According to rev-vdW-DF2//r2SCAN+rVV10, the reaction [C5H7O2]* + Hf(OtBu)4 → OtBu* + [C5H7O2]Hf(OtBu)3* (Hf(OtBu)4 = tetrakis(tert-butoxo)hafnium) at a full inhibitor layer of acetylacetone (enol) (bound by Hacac + OH* → C5H7O2* + H2O; 3.3 per nm²) on amorphous HfO2 surface with an OH density of 6.7 nm⁻² (1.19 nm² supercell) (remark: not checked against measurements; a higher saddle may lie on the way; an unconfirmed saddle; one patch of a glass that a learned potential made) has a TS energy relative to separated reactants of 2.75 eV.
At the rev-vdW-DF2 level, SiBr2I2* on Si-terminated NbSi2(10-12) shows a vibrational zero-point energy change accompanying adsorption of 0.01 eV, a net Bader charge of the adsorbate of -0.08 e, an adsorption-induced work function change at a coverage of one adsorbate per 1.53 nm² of -0.34 eV and a highest harmonic vibrational frequency of the adsorbate of 443 cm^-1.
According to HSE06 (partly with r2SCAN force constants) + T-matrix and Boltzmann transport, substitutional Ta on the B site (TaB) in cubic boron phosphide (1E20 defects/cm3 of charge +2, Ta relaxes away from the ideal site, phonon scattering by carriers not included) (remark: the same calculation in r2SCAN missed its lab check on dopants that give free carriers; from a small supercell, whose images affect the defect strongly) has a phonon thermal conductivity at 200 K of 142 W/(m·K), a phonon thermal conductivity at 400 K of 86.8 W/(m·K) and a phonon thermal conductivity at 600 K of 68.4 W/(m·K).
According to scalar-relativistic r2SCAN, a neutral Mo atom interacting with a neutral Sb atom in vacuum (sign convention: + for a positive Sb end, state: lowest found) has a dipole moment at R = 0.35 Å of -1.92 D, a dipole moment at R = 0.4 Å of -1.55 D, a dipole moment at R = 0.45 Å of -2.54 D, a dipole moment at R = 0.5 Å of -4.02 D, a dipole moment at R = 0.6 Å of -0.27 D and a dipole moment at R = 0.7 Å of -0.27 D.
At the LAK on r2SCAN geometries level, an O atom (neighbours Zn at 2.04 Å (which has 5 O), In at 2.07 Å (3 O), In at 2.18 Å (6 O), In at 2.27 Å (6 O); 2.77 Å from the defect) at an O vacancy (charge +1; the missing O was bonded to 1 In and 2 Zn; nearest metals In at 1.4 Å, Zn at 2.5 Å, Zn at 2.8 Å, In at 3.0 Å and Zn at 3.2 Å) in amorphous InGaZnO_x (In/Ga/Zn molar ratio 2/1/3) (remark: not checked against measurements; a learned potential made the glass; this form is never the stable one in HSE06) shows a ¹⁷O Fermi contact term of -46.4 MHz, a ¹⁷O hyperfine tensor eigenvalue closest to zero of -31.6 MHz, a principal ¹⁷O hyperfine coupling constant of intermediate magnitude of -32.6 MHz and a largest-magnitude principal component of the oxygen-17 hyperfine interaction of -75.0 MHz.
According to r2SCAN+rVV10, tetragonal (P42/nmc) ZrO2 with Gd on 6.25% of the cation sites and compensating vacancies on 1.56% of the O sites (clamped to the polar phase's (001) plane at -2% biaxial strain, in its own lowest orientation, one quasi-random Zr30Gd2O63 cell) (remark: this method missed its lab check) has a tr(ε^S)/3 (static, relative) of 34.6, a static ε_zz at fixed strain, z along the film normal and the fourfold axis normal to z of 42.3, a smallest principal static relative permittivity, strain-clamped of 21.5, an intermediate principal component of the static permittivity tensor (clamped) of 38.5 and a largest principal static relative permittivity ε^S of 43.8.
At the ωB97M-V//ωB97X-D3(BJ) level, the gas-phase ligand-exchange reaction TiF4 + AlH3 → TiHF3 + AlH2F (remark: not checked against measurements) shows a singlet TS enthalpy at 298 K with respect to the isolated reactants (step 2 of 2) of -60.3 kJ/mol.
According to PBEsol on r2SCAN+rVV10 geometries, a free-standing (0001) film of 5 cation layers cut from layered hexagonal (P63/mmc) GaN (indices defined for lattice constants 3.3, 3.3, 4.7 Å, nothing adsorbed) (remark: not checked against measurements) has a surface energy per unit area (mean of both faces) of 0.40 J/m^2, an E_rel (ref. bulk WZ, P63mc) of 565.2 meV per cation, an energy of the crystal that it was cut from relative to the bulk wurtzite (P63mc) phase of 470.8 meV per cation and a magnitude of the vacuum-level offset between the two faces of 0.01 eV.